Within optB88-vdW, a (10-11) thin film of Sr4In2Ga (thickness t ≈ 14 Å (ordered-cell indices), Ba substitution at the outermost Sr sites) is found to have a density of states within about 0.2 eV of the Fermi energy of 0.915 states/eV per atom.
N(P) (site 1 of 7) in ordered Ga0.875Al0.125P0.875As0.125 (space group Cm) (on 1 of 14 sublattice sites) was studied in HSE06 hybrid DFT, where its substitution energy equals 1.40 eV.
the NiCu2Zn3 (110) surface (space group P4/mmm) (slab thickness = 7.6 Å) was studied in DFT-LDA, where its density of states within about 0.2 eV of the Fermi energy equals 0.432 states/eV per atom.
Within SevenNet-0 (machine-learned potential), Au(Pt) (site 1 of 4) in CoPt4Ni3Si8 (space group Pm) (on 1 of 8 sublattice sites) is found to have a substitution energy of 1.49 eV.